Within HSE06-D3//r2SCAN+rVV10, trisilylamine adsorbed on Ge(100)-(2×1), with one Cl on each dimer atom (coverage 0.78 per nm², reacted: split into Si3NH8Cl (with Cl from the surface, unbound) and H (on Ge), 1 Si-H bond opened) (remark: not checked against measurements; other products may be lower) is found to have an energy of reactive adsorption from the gas phase, negative for exothermic adsorption of -1.00 eV.
an otherwise bare IrO2(110) slab with adsorbed acetic acid (coverage 0.83 per nm², reacted: split into C2H3O2 (on Ir) and H (on O), 1 O-H bond opened) was studied in rev-vdW-DF2 (remark: the same calculation in r2SCAN+rVV10 missed its lab check; the thin slab distorts; other products may be lower), where its energy of reactive adsorption from the gas phase, negative for exothermic adsorption equals -3.45 eV.
CF2 adsorbed on AlN(0001), with three F for every four top Al atoms (coverage 1.00 per nm², reacted: split into C (on Al and N) and 2 × F (on Al), 2 C-F bonds opened) was studied in RPBE-D3//r2SCAN+rVV10 (remark: not checked against measurements; the slab has an unscreened polarization field; other products may be lower), where its energy of reactive adsorption from the gas phase, negative for exothermic adsorption equals -3.99 eV.
Within r2SCAN+rVV10, ClF3 adsorbed on the clean InP(110) surface (coverage 0.68 per nm², reacted: split into Cl (on In and P), 2 × F (on In) and F (on P), 3 Cl-F bonds opened) (remark: this method missed its lab check; other products may be lower) is found to have an energy of reactive adsorption from the gas phase, negative for exothermic adsorption of -8.84 eV.
Within rev-vdW-DF2, WCl5 adsorbed on bare C54-TiSi2(001) (coverage 0.64 per nm², reacted: split into WCl4 (on Si and Ti) and Cl (on Ti), 1 W-Cl bond opened) (remark: not checked against measurements; the thin slab distorts; the surface is metastable, as it has a lower form; other products may be lower) is found to have an energy of reactive adsorption from the gas phase, negative for exothermic adsorption of -7.12 eV.
Within rev-vdW-DF2//r2SCAN+rVV10, SiH2Cl2 on GaN(10-10) with each top-layer Ga capped by one F and each top-layer N by one H (coverage 1.01 per nm², reacted: split into SiH2FCl (with F from the surface, unbound) and Cl (on Ga), 1 Si-Cl bond opened) (remark: not checked against measurements; other products may be lower) is found to have an energy of reactive adsorption from the gas phase, negative for exothermic adsorption of -1.19 eV.
acetylacetone (enol) adsorbed on bare amorphous Al2O3 (coverage 0.90 per nm², reacted: split into C5H7O2 (on Al) and H (on O), 1 O-H bond opened) was studied in HSE06-D3//r2SCAN+rVV10 (remark: not checked against measurements; one small patch, and a learned potential made the glass; other products may be lower), where its energy of reactive adsorption from the gas phase, negative for exothermic adsorption equals -2.97 eV.
Within RPBE-D3//r2SCAN+rVV10, SiH2(NEt2)2 adsorbed on bare Cu2O(111) (coverage 0.81 per nm², reacted: split into SiC8H21N2 (on Cu and O) and H (on Cu), 1 Si-H bond opened) (remark: not checked against measurements; other products may be lower) is found to have an energy of reactive adsorption from the gas phase, negative for exothermic adsorption of -3.13 eV.
Within rev-vdW-DF2//r2SCAN+rVV10, acetic acid adsorbed on bare diamond(100), with symmetric dimers (2×1) (coverage 0.99 per nm², reacted: split into C2H3O2 (on C) and H (on C), 1 O-H bond opened) (remark: the same calculation in r2SCAN+rVV10 missed its lab check; other products may be lower) is found to have an energy of reactive adsorption from the gas phase, negative for exothermic adsorption of -4.21 eV.
MoCl5 adsorbed at a hydroxylated β-Ga2O3(010) surface with 5.8 singly coordinated and 5.8 bridging OH per nm² (coverage 0.73 per nm², reacted: MoOCl5 (with O from the surface, on Ga)) was studied in HSE06-D3//r2SCAN+rVV10 (remark: not checked against measurements; other products may be lower), where its energy of reactive adsorption from the gas phase, negative for exothermic adsorption equals -2.86 eV.
Within r2SCAN+rVV10, XeF2 adsorbed on bare Pd(111) (coverage 0.95 per nm², reacted: split into Xe (on Pd) and 2 × F (on Pd), 2 Xe-F bonds opened) (remark: this method missed its lab check; other products may be lower) is found to have an energy of reactive adsorption from the gas phase, negative for exothermic adsorption of -3.87 eV.
BCl3 adsorbed on bare rutile GeO2(110) (coverage 0.93 per nm², reacted: split into BCl2 (on O) and Cl (on Ge), 1 B-Cl bond opened) was studied in rev-vdW-DF2//r2SCAN+rVV10 (remark: not checked against measurements; depends on the slab's thickness; other products may be lower), where its energy of reactive adsorption from the gas phase, negative for exothermic adsorption equals -1.75 eV.